| crystal | space group | system | method | remark | result |
|---|---|---|---|---|---|
| atomically adsorbed nitrogen on SiCl-covered CoSi₂(111) (Si-terminated, initial SiCl coverage 5.4/nm²) | - | 1.12 nm² surface supercell | RPBE//rev-vdW-DF2 | the same calculation in rev-vdW-DF2 missed its lab check on clean surfaces; the surface itself rearranges | change in E_ads with respect to the pristine surface (positive = less strongly bound) 0.32 eV |
| AlN | - | Ga-on-Al substitution neighboring an Al monovacancy (Ga_{Al}–V_{Al}), total spin moment of 2 μB in the +1 charge state and 3 μB in the 0 charge state | HSE06 | may be a broken-symmetry spin state | transition level ε(+/0) measured from the VBM 1.01 eV; transition level ε(+/0) measured down from the CBM 4.59 eV |
| GaN | - | Ge-on-Ga substitution neighboring a Li-on-Ga substitution (Ge_{Ga}–Li_{Ga}), charge 0, spin 1/2, about Cs symmetry, nucleus: N with 4 Ga at 1.95 Å, 2.99 Å from the atom with the most spin | DD-PBE0 on HSE06 geometries | - | isotropic ¹⁴N hfcc 3.52 MHz; ¹⁴N anisotropic hyperfine constant b (A∥ = a + 2b) 2.73 MHz; e²Qq/h (¹⁴N) 0.31 MHz; integrated spin magnetization in the atom's Voronoi volume 0.048 electrons |
| O vacancy with added N near the amorphous Al₂O₃/amorphous InGaZnO₄ interface | - | 2.4 Å into the a-InGaZnO₄ from interface 1 | r2SCAN | one site in one model; the glass itself may hold the carrier; includes a wider rearrangement of the stack; the same calculation in HSE06 missed its lab check | thermodynamic charge-state transition energy (+5/-1) measured from the valence band top of amorphous InGaZnO₄ 1.20 eV |
| a single Pt adatom on Cu(110) under 3% of biaxial compression | - | - | PBEsol | the same calculation in r2SCAN+rVV10 missed its lab check on metal adatoms; the adatom is metastable, as it's lower once it enters or rearranges the surface | adsorption energy relative to the free atom (negative = bound) -6.051 eV |
| Si | - | substitutional In neighboring a Cr interstitial (In_{Si}–Crᵢ), charge 0, spin 5/2, about C3v symmetry, nucleus: Si with 4 Si at 2.32 to 2.42 Å and 1 Cr at 2.50 Å, 2.5 Å from the atom with the most spin, mean of 3 alike | DD-PBE0 on HSE06 geometries | the isotropic part lacks core polarization | Si-29 contact hyperfine constant 7.51 MHz; ²⁹Si dipolar hyperfine coupling T (A∥ = a_iso + 2T) 0.84 MHz |
| monoclinic ZrO₂ | P2₁/c, No. 14 | F-on-O substitution neighboring a La-on-Zr substitution (F_{O}–La_{Zr}), charge +1, spin 1/2, on the O site with 3 Zr at a mean 2.09 Å, about C1 symmetry, nucleus: La with 6 O at 2.29 to 2.44 Å and 1 F at 2.32 Å, part of the defect, 2.36 Å from the atom with the most spin | HSE06 | a lower, rearranged state exists; the isotropic part lacks core polarization | smallest-magnitude principal value of the ¹³⁹La hyperfine tensor 77.5 MHz; principal ¹³⁹La hyperfine coupling of second-largest magnitude 78.1 MHz; largest-magnitude principal value of the HFC tensor A(¹³⁹La) 194 MHz |
| heavily doped SiGe (F-43m) with 1.56% substitution of Ge by V ([V] = 3.7×10²⁰ cm⁻³) | - | ordered alloy supercell, periodic charge-neutral doping, pristine r2SCAN lattice constants, SOC not included | LAK on r2SCAN geometries | not checked against measurements | net magnetisation per impurity atom 2.37 μB; V magnetic moment 1.93 μB; magnetic moment μNN on the neighbors of V -0.11 μB |
| ordered In₀.₂₅Al₀.₇₅P | P4̄3m, No. 215 | S-on-P substitution (S_{P}), ordered compound, μi set to the pure elements | rev-vdW-DF2 with HSE06 band edges | not checked against measurements | formation energy for EF in the middle of the band gap -0.59 eV; thermodynamically stable charge state at EF = E_VBM + Eg/2 1 e |
| the gas-phase ligand exchange Cu(P(CH3)3)(acac) + SiH3N(CH3)2 → Cu(N(CH3)2)(P(CH3)3) + SiH3OC(CH3)(CHC(CH3)(O)) | - | acac: acetylacetonate | transition-state theory with Eckart tunneling on ωB97M-V//ωB97X-D3(BJ) | not checked against measurements; in ωB97M-V at 300 °C it's limited by the products' separation, so only an upper bound | log10(k∞/k_coll) at 100 °C -16.6; log10(k∞/k_coll) at 200 °C -13.1; log10(k∞/k_coll) at 300 °C -10.9; log10(k∞/k_coll) at 400 °C -9.9 |
| outward diffusion of F at the Ni-terminated δ-Ni2Si(100) surface | - | axes b < a < c, the most weakly bound atom of an adsorbed layer of 9.6 F atoms/nm² (5 per cell), with the others left on the surface, from its most stable site up to 2.15 Å deep to that on the surface | RPBE + harmonic transition-state theory on rescaled rev-vdW-DF2 geometries and vibrations | not checked against measurements; the layer reconstructs the surface, and other reconstructions may be lower; a whole plane shifted sideways, so it may depend on the slab's size; the saddle leads to a state with another adatom moved | log10 of the rate coefficient in 1/s at 200 °C 10.5; log10 of the rate coefficient in 1/s at 300 °C 10.9; log10 of the rate coefficient in 1/s at 400 °C 11.2 |
| α-cristobalite SiO2(101) with 4.9 single silanols per nm² | - | etch step (*NH)Si(CH3)3 + HF(g) + H2O(g) → *NH2 + H2O(g) + SiF(CH3)3(g) (HF breaking the last Si-N back bond, with H2O as the proton's relay), 1.63 nm² cell | rev-vdW-DF2//r2SCAN+rVV10 | r2SCAN+rVV10 missed its lab check on barriers; a better way to the gas may need less | max(E_later − E_earlier) over all pairs of states on the reaction pathway, desorption included 1.13 eV |
| the gas-phase protolysis RhCl(CO)2 + PH3 → Rh(PH2)(CO)2 + HCl | - | - | collision-limit rate theory on PW6B95-D3(BJ)//ωB97X-D3(BJ) | the same calculation in ωB97M-V missed its lab check on rates; no saddle was found, and the real rate may be far lower; the pair may be trapped as a complex | base-10 logarithm of an upper limit to the limiting high-pressure rate constant k∞ in cm³ molecule⁻¹ s⁻¹ at 100 °C -15.1; base-10 logarithm of an upper limit to the limiting high-pressure rate constant k∞ in cm³ molecule⁻¹ s⁻¹ at 200 °C -13.9; base-10 logarithm of an upper limit to the limiting high-pressure rate constant k∞ in cm³ molecule⁻¹ s⁻¹ at 300 °C -13.0; base-10 logarithm of an upper limit to the limiting high-pressure rate constant k∞ in cm³ molecule⁻¹ s⁻¹ at 400 °C -12.4 |
| Zn3/Mo(110) | - | most stable structure located, not reacted with the substrate | PBEsol | the same calculation in r2SCAN+rVV10 missed its lab check | average adatom–adatom binding energy per atom of the cluster, isolated-adatom reference (positive = attractive) 0.16 eV; E_(N−1) + E1 − EN (adsorbed clusters and isolated adatom) 0.27 eV; E/atom above the bulk metal -0.40 eV; binding energy per atom relative to free atoms (positive = bound) 1.98 eV |
| TiN(111) with 1 ML O in the next-layer N positions and H on one third of the O | - | band of the bend of OH bonded to three Ti (mixed with the symmetric Ti-O stretch of O bonded to three Ti; the higher in wavenumber of 2 such; 3 modes per cell), 0.9 nm² supercell | r2SCAN+rVV10 | such values missed their lab check in r2SCAN+rVV10; an idealized termination | intensity-weighted band center in the harmonic approximation 672 cm-1; harmonic frequency ω of the deuterated analog (D for H) 593 cm-1 |
| β-Si₃N₄(0001) surface with 6.0 NH₂ groups and 6.0 NH groups per nm² | - | etch step (*N)2(*NH)SiH + HF(g) + H2O(g) → (*N)2(*NH)SiF + H2(g) + H2O(g) (HF replacing H, with H2O as the proton's relay), 1.50 nm² supercell | r2SCAN+rVV10 | this method missed its lab check on barriers; a higher saddle may lie on the way | activation energy from the adsorbed state 2.02 eV |